We ran ωB97M-V//ωB97X-D3(BJ) on the gas-phase dissociation W(CO)5⁺ → W(CO)4⁺ + CO (remark: not checked against measurements; far from the other functionals) and found that its dissociation energy at 0 K is 1.76 eV.
When a boron-on-silicon substitution in alpha-quartz SiO2 (charge -1, C2 symmetry, local vibrational mode: the highest of 2, in a phonon gap) is calculated with HSE06 at r2SCAN's lattice (remark: its lab check passed, but had no case like this; may lie within the host's longitudinal optical band), the harmonic wavenumber is 925 cm-1.
We ran PBEsol with a finer k-mesh on r2SCAN+rVV10 geometries on a short-circuited W(110)/Hf0.5Zr0.5O2(001)/W(110) capacitor with a polar Pca2_1 film (8 cation planes thick, ordered alloy, bcc W strained to fit the film, abrupt single-domain model, polarization counted from cubic fluorite, with Ti in place of all the outermost cations at its top interface, at the bottom electrode) (remark: the same calculation in r2SCAN+rVV10 missed its lab check; includes any change in the interface's bonding) and found that its change in the electron barrier on polarization switching (pointing away from the electrode minus toward it) is -0.24 eV.
We ran r²SCAN on an O atom (neighbours Ga at 1.83 Å (which has 4 O), In at 2.05 Å (5 O), In at 2.19 Å (6 O); 2.9 Å from the defect) at an O vacancy (charge 0; the missing O was bonded to 3 In; nearest metals In at 1.7 Å, In at 1.9 Å, In at 2.6 Å, Ga at 3.4 Å and Ga at 3.5 Å) in a-InGaO (In:Ga = 1:1) (remark: not checked against measurements; a learned potential made the glass; with the core hole its sign may differ) and found that its initial-state O 1s binding-energy shift (relative to its element's mean in the defect-free film) is -0.19 eV and its initial-state O 1s binding-energy shift (relative to the same atom without the defect) is 0.36 eV.
When a gallium-on-hafnium substitution in ordered Hf0.5Zr0.5O2 (space group #7) (polar orthorhombic phase, Hf and Zr in alternate (001) planes, charge 0, spin 1/2, about C1 symmetry, nucleus: Zr with 7 O at 2.01 to 2.36 Å, 2.36 Å from the atom with the most spin) is calculated with PBEsol on HSE06 geometries (remark: a lower, rearranged state exists), the quadrupole coupling eQVzz/h of ⁹¹Zr is -41.5 MHz and the net spin on the atom (in its Voronoi cell) is -0.006 electrons.
When interstitial H next to interstitial H in Cu2O (space group Pn-3m) (in its lowest form at each charge) is calculated with HSE06 (remark: the supercell may bias an open shell's anisotropy; not checked against measurements), the lowest principal value of the elastic dipole (positive if it expands the crystal) (charge +1, Fermi level at the valence band top) is 10.3 eV, the middle principal value of the elastic dipole (positive if it expands the crystal) (charge +1, Fermi level at the valence band top) is 11.6 eV and the highest principal value of the elastic dipole (positive if it expands the crystal) (charge +1, Fermi level at the valence band top) is 13.7 eV.
We ran HISS + transition-state theory with r2SCAN prefactors on V_O in amorphous In-Ga-Zn-O (In:Ga:Zn = 1:3:6 at. ratio) (154-atom supercell, sample 7) (remark: a learned potential made the glass; not checked against measurements) and found that its log10 of the defect's diffusivity in cm²/s (at 100 °C, Fermi level at the conduction band minimum, with trapping at charge 0) is -43.0, its log10 of the defect's diffusivity in cm²/s (at 200 °C, Fermi level at the conduction band minimum, with trapping at charge 0) is -34.2, its log10 of the defect's diffusivity in cm²/s (at 300 °C, Fermi level at the conduction band minimum, with trapping at charge 0) is -28.5 and its log10 of the defect's diffusivity in cm²/s (at 400 °C, Fermi level at the conduction band minimum, with trapping at charge 0) is -24.5.
We ran HSE06 on ruthenium in an interstitial position in baddeleyite-type HfO2 (charge +1, spin 1/2, about Ci symmetry, nucleus: Hf with 7 O at 2.07 to 2.26 Å and 1 Ru at 2.52 Å, 2.52 Å from the atom with the most spin, mean of 2 alike) (remark: hardly checked against measurements for such a metal; the isotropic part lacks core polarization) and found that its principal ¹⁷⁷Hf hyperfine value (smallest in size) is -1.22 MHz, its principal ¹⁷⁷Hf hyperfine value (middle in size) is -1.79 MHz and its principal ¹⁷⁷Hf hyperfine value (largest in size) is -2.35 MHz.
When the reaction Hf(NMe2)4 → Hf(NMe2)3* + NMe2* (dissociative adsorption) on GaN(10-10) surface without adsorbates (0.99 nm² surface cell) is calculated with RPBE//r2SCAN+rVV10 (remark: not checked against measurements), the adsorption energy before reaction (negative if bound) is -1.37 eV and the reaction energy (from the separated reactants to the product, at the best site found) is -1.26 eV.
When the Si2H6* + Br* -> SiH3SiH2* + HBr* step on the Si-terminated C54-TiSi2(111) slab is calculated with RPBE//rev-vdW-DF2, the activation barrier from the separately adsorbed reactants is 1.03 eV.
When gaseous Zr(OMe)4 (name: tetramethoxozirconium) is calculated with binary-encounter-Bethe (BEB) theory on Hartree-Fock orbitals with an ωB97M-V threshold (remark: not checked against measurements; Hartree-Fock's electronic state may differ from DFT's), the total electron-impact ionization cross section at 10 eV is 0.0884 Å², the total electron-impact ionization cross section at 12 eV is 0.729 Å², the total electron-impact ionization cross section at 15 eV is 2.54 Å², the total electron-impact ionization cross section at 20 eV is 6.56 Å², the total electron-impact ionization cross section at 30 eV is 13.3 Å² and the total electron-impact ionization cross section at 50 eV is 19.5 Å².
We ran harmonic transition-state theory on RPBE//rev-vdW-DF2 on the reaction Hf(HN(CH3)2)(N(CH3)2)(NH)* → Hf(N(CH3)2)(NH)* + HN(CH3)2* on Hf/N-terminated HfN(100) (remark: the program warned about an electronic state) and found that its log10 of the forward rate constant in s⁻¹ (200 °C) is 5.4, its log10 of the forward rate constant in s⁻¹ (300 °C) is 6.8, its log10 of the forward rate constant in s⁻¹ (400 °C) is 7.8 and its log10 of the backward rate constant in s⁻¹ (300 °C, per site at unit coverages) is 8.5.
When an O atom (bonded to 4 In; 2.99 Å from the defect) at an O vacancy holding one H (charge -1; as H on metal; the missing O was bonded to 2 In and 1 Ga; nearest metals In at 1.7 Å, In at 1.8 Å, In at 2.1 Å, In at 3.0 Å and In at 3.6 Å) in amorphous In-Ga-Zn-O (In:Ga:Zn = 4:1:1) is calculated with HSE06 on r2SCAN geometries (remark: such values missed their lab check; a learned potential made the glass; it may ionize in a larger cell; metals trap two of the electrons, and in HSE06 such forms are almost never as stable as charge +1), the quadrupole coupling C_Q of ¹⁷O is 2.19 MHz.
We ran ωB97M-V/C-PCM//B3LYP-D4 on the reaction of H3PO4 with Ge(OH)2F–OSiH3 (model compound for oxidized SiGe) that cleaves the Ge–O linkage in aqueous solution (explicit solvation by 3 further H2O, 1 mol dm⁻³ etchant, by an associative mechanism) (remark: this method missed its lab check) and found that its Gibbs energy of the reactant complex relative to the separated reactants (25 °C) is 15.3 kJ/mol, its Gibbs energy of the first transition state relative to the separated reactants (Ge-O forms, 25 °C) is 15.4 kJ/mol, its Gibbs energy of the first intermediate relative to the separated reactants (adduct, 25 °C) is -4.2 kJ/mol, its Gibbs energy of the second transition state relative to the separated reactants (H transfer, 25 °C) is 16.2 kJ/mol, its Gibbs energy of the second intermediate relative to the separated reactants (adduct, 25 °C) is 14.3 kJ/mol and its Gibbs energy of the third transition state relative to the separated reactants (Ge-O breaks, 25 °C) is 51.3 kJ/mol.
We ran RPBE-D3//r2SCAN+rVV10 on BuPO3H2 adsorbed on Si0.5Ge0.5(100)-(2×1), with one H on each dimer atom (coverage 0.41 per nm², reacted: split into C4H10PO3 (on Si) and H (on Ge), 1 O-H bond opened) (remark: not checked against measurements; one random arrangement of the alloy; other products may be lower) and found that its reactive adsorption energy from the gas (negative if exothermic) is -0.97 eV.
When the substitutional Ti-Ti pair on Al sites in intermetallic CuAl2 (space group #140) (structure: θ phase, supercell: 96 sites, pair distance: 3.37 Å, site-to-site distance: 3.19 Å, shared host neighbors: 4) is calculated with PBEsol on rescaled r2SCAN geometries (remark: not checked against measurements; may not be converged with the k-mesh), the binding energy (positive if they attract) is 0.061 eV.
We ran PBEsol on the Σ27 (115)[1-10] symmetric tilt grain boundary in CsCl-type NiAl (remark: not checked against measurements) and found that its work of separation is 3.91 J/m².
When a C atom (in C8H13Pt; bonded to H, 2 C and Pt; one of 4 alike) of reacted Pt(MeCp)Me3 (split into C8H13Pt (on Si) and CH3 (on Si)) on clean NiSi(010) (Pnma setting, b the shortest axis) (adsorbed at a surface density of 0.89 × 10¹⁴ per cm²) is calculated with r2SCAN ΔSCF on r2SCAN+rVV10 geometries (remark: not checked against measurements; the thin slab distorts; the surface is metastable, as it has a lower form; other products may be lower; the hole is probably overscreened in this small cell; a charge-transfer final state, so the main line may lie higher), the core-level C 1s binding-energy shift (relative to C bonded to H, 2 C and Pt in gaseous Pt(MeCp)Me3, 1.43, 1.43 and 2.33 Å from its heavy neighbours, after adding the adsorbate-free surface's work function) is -0.58 eV and the final-state (screening) part of the C 1s shift (relative to C bonded to H, 2 C and Pt in gaseous Pt(MeCp)Me3, 1.43, 1.43 and 2.33 Å from its heavy neighbours, after adding the adsorbate-free surface's work function) is -1.72 eV.
We ran ωB97M-V//ωB97X-D3(BJ) on the gas-phase fragmentation of WH4⁺ to H⁺ and neutral WH3 (remark: not checked against measurements) and found that its dissociation energy at 0 K is 7.50 eV.
When the intermediate in the aqueous cleavage of the Si-N bond of Si(OH)3-NHSi(OH)3 (a cluster model of silicon nitride) by HF (3 further explicit waters, etchant at 1 mol/L, associative path; at this point: adduct) is calculated with B3LYP-D4/C-PCM, the Si-N distance (bond to the leaving group) is 1.978 Å, the Si-F distance (new bond) is 1.702 Å and the angle between the new bond and the bond to the leaving group is 180 degrees.
When LaOs2Si2 (space group I4/mmm) (r2SCAN structure) is calculated with PBEsol, the mean Fermi velocity is 5.42 ×10⁵ m/s.
When decohesion at a (111) layer of silver atoms substituting for copper in Cu (space group #225) (4.52 Ag atoms/nm² (1 per 4 primitive surface cells), charge-neutral supercell, cleaved between atomic layers 2.06 Å apart) is calculated with r²SCAN, the rigid separation energy (rigidly separated, far apart) is 2.836 J/m².
When the cyclic adsorbate cyclo[C(CCH)CCHCHCH] on an Ir(211) slab is calculated with r2SCAN+rVV10//rev-vdW-DF2 (remark: the same calculation in rev-vdW-DF2 missed its lab check), the formation energy (against CH4(g) and H2(g)) is 6.83 eV.
When an O atom (bonded to 1 In and 2 Ga; 3.36 Å from the defect) at an O vacancy holding one H (charge -1; as H on metal; the missing O was bonded to 3 Ga; nearest metals Ga at 1.4 Å, In at 2.1 Å, Zn at 2.4 Å, Ga at 3.3 Å and Ga at 3.4 Å) in amorphous In-Ga-Zn oxide (In:Ga:Zn = 1:3:2) is calculated with LAK on r2SCAN geometries (remark: such values missed their lab check; a learned potential made the glass; metals trap two of the electrons, and in HSE06 such forms are almost never as stable as charge +1), the quadrupole coupling C_Q of ¹⁷O is 5.10 MHz.